Simulation summary

Within r2SCAN + a Boltzmann size-effect model, Mg2Cu (space group Fddd) ((110) top surface, current in that plane and perpendicular to [1-10], single crystal with fully diffuse surfaces, with a the shortest axis and c the longest) (remark: not checked against measurements; its bulk resistivity comes from a calculation that missed its lab check) is found to have a square-wire resistivity at 295 K (5 nm wide) of 47.7 μΩ cm, a square-wire resistivity at 295 K (10 nm wide) of 27.4 μΩ cm and a square-wire resistivity at 295 K (20 nm wide) of 17.2 μΩ cm.
Within PBE0-D3(BJ)//ωB97X-D3(BJ), the gas-phase dissociative electron attachment e⁻ + HfCl(NMe2) → HfCl + NMe2⁻ (remark: not checked against measurements; the spin-orbit correction may lower a closed shell slightly too much) is found to have a thermochemical threshold energy at 0 K of 3.60 eV.
HfCl4 adsorbed on amorphous SiO2 with 4.1 OH per nm² (coverage 0.69 per nm², intact) was studied in RPA@PBEsol//r2SCAN+rVV10 (remark: not checked against measurements; distant slab atoms move, so it may depend on the cell's size; one small patch, and a learned potential made the glass; the surface is metastable, as it has a lower form), where its adsorption energy (negative if bound) equals -1.08 eV.
Within RPBE ΔSCF on r2SCAN+rVV10 geometries, an O atom (bonded to 3 Ru of the surface; accepting an H bond from O) of reacted O3 (split into H2O2 (with H2 from the slab, on Ru) and O (on Ru)) on H_fcc/Ru(0001) at θ_H = 1 (coverage 0.99 per nm²) (remark: not checked against measurements; other products may be lower) is found to have a core-level O 1s binding-energy shift (relative to O bonded to O in gaseous O3, after adding the adsorbate-free surface's work function) of -6.80 eV.
TiF4 on the Si-terminated TiSi2(111) slab (Strukturbericht C54, initial Ti adatom density 17.6 per nm²) (1.36 nm² cell) was studied in RPBE//rev-vdW-DF2 (remark: the same calculation in rev-vdW-DF2 missed its lab check on clean surfaces; the program warned about an electronic state), where its adsorption energy (negative if bound) equals -3.26 eV.
Within transition-state theory on rev-vdW-DF2//r2SCAN+rVV10, the etch step (*Si)2(*SiCl)SiCl + CF2(g) → (*Si)(*SiCl)SiCl-CF2-*Si (CF2 inserting into the Si-Si back bond) on Si(100)-(2×1), with one Cl on each dimer atom (1.18 nm² cell) (remark: r2SCAN+rVV10 missed its lab check on barriers) is found to have a log10 of the rate of crossing the barrier in s⁻¹ (from the gas at 1 Torr, per free site, 25 °C) of -3.8, a log10 of the rate of crossing the barrier in s⁻¹ (from the gas at 1 Torr, per free site, 250 °C) of -2.0, a log10 of the rate of crossing the barrier in s⁻¹ (from the gas at 1 Torr, per free site, 600 °C) of -0.8 and a log10 of the rate constant of crossing the barrier in s⁻¹ (from the adsorbed state, 25 °C) of 4.5.
C on Se's site in free-standing monolayer GeSe (puckered) was studied in r2SCAN+rVV10 + SOC (remark: an unsure charge correction; such values missed their lab check), where its transition level above valence band (+2/+1) equals -0.50 eV, its transition level below conduction band (+2/+1) equals 2.06 eV and its transition level relative to the vacuum level (+2/+1) equals -5.47 eV.
Within rev-vdW-DF2 on r2SCAN+rVV10 geometries, one Ar atom in amorphous Si4O5N2 network (remark: not checked against measurements; a learned potential made the glass) is found to have a solution energy at the lowest site (from the free gas, negative if bound, median over 5 cells) of -0.02 eV.
O_i in amorphous InGaZnO4 with a low mass density of 4.75 g/cm³ (at a site where it rests at charge 0 as a peroxide ion, with O bonded to Ga at 1.91 Å, In at 2.21 Å, and O bonded to Zn at 2.06 Å, In at 2.22 Å) was studied in DD-PBE0 (remark: a learned potential made the glass; not checked against measurements, and a related check on crystals missed; a single hole may be bound too weakly; one site in one model; a lower form of another sort isn't counted), where its effective correlation energy U equals -0.55 eV.
CH3O* → HCHO* + H* on Mo(321) was studied in rev-vdW-DF2 (remark: not checked against measurements), where its reaction energy (each species adsorbed separately) equals -0.13 eV.
Within PBEsol, rutile TiO2 with 2 Al for Ti and 1 O vacancy in 24 formula units (lowest arrangement found, stress-free, space group Cm, the ideal rutile cell's axes a ≤ b) (remark: not checked against measurements) is found to have a lattice constant a of 4.582 Å, a lattice constant b of 4.582 Å, a lattice constant c of 2.939 Å, a volume per formula unit of 30.85 Å³ and a largest deviation of a cell angle from 90° of 0.7 degrees.
Within BEEF-vdW on rev-vdW-DF2 geometries, an ordered monolayer of the alcohol C12H26O (R-OH → RO* + H*, R = dodecyl, H* on a surface anion) on unmodified HfO2(001) in the monoclinic phase (2.53 molecules per nm², 2 per cell) (remark: not checked against measurements; includes a rearrangement of the surface) is found to have a reaction energy per molecule (from the uncoated surface and the gas, negative if favourable) of -2.46 eV.
the reaction Co(acac)* + H* → Co* + Hacac* on Co/Si-terminated CoSi(100) (Hacac: acetylacetone (enol), acac: acetylacetonate) was studied in harmonic transition-state theory on rev-vdW-DF2 (remark: this method missed its lab check on barriers; the saddle is only one stage's, and another may be higher; DFT didn't follow the whole path), where its log10 of the forward rate constant in s⁻¹ (200 °C, per site at unit coverages) equals -8.5, its log10 of the forward rate constant in s⁻¹ (300 °C, per site at unit coverages) equals -4.8, its log10 of the forward rate constant in s⁻¹ (400 °C, per site at unit coverages) equals -2.2 and its log10 of the backward rate constant in s⁻¹ (300 °C, per site at unit coverages) equals 2.9.
An O atom (bonded to 3 In at 2.07 to 2.20 Å) in amorphous mixed oxide of indium, gallium and zinc in the atomic proportions 2:1:1 (defect-free, quenched sample 5) was studied in HSE06 on r2SCAN geometries (remark: such values missed their lab check; a learned potential made the glass), where its quadrupole coupling C_Q of ¹⁷O equals 4.47 MHz.
Bis(ethylcyclopentadienyl)ruthenium adsorbed on a full inhibitor layer of N,N-dimethylaniline (bound by PhNMe2 → C8H10N* + ½ H2; 2.2 per nm²) on bare TiN(100) (1.78 nm² cell) was studied in transition-state theory on rev-vdW-DF2//r2SCAN+rVV10 (remark: not checked against measurements; its electronic state is in doubt; with estimated vibrations), where its Arrhenius activation energy of molecular desorption (250 °C) equals 0.58 eV, its log10 of the rate constant of molecular desorption in s⁻¹ (150 °C) equals 11.4 and its log10 of the rate constant of molecular desorption in s⁻¹ (250 °C) equals 12.7.
Within ωB97M-V//ωB97X-D3(BJ), the gas-phase dissociation BH2(NEtMe) → BH(NEtMe) + H (remark: not checked against measurements) is found to have a bond dissociation energy at 0 K of 4.58 eV.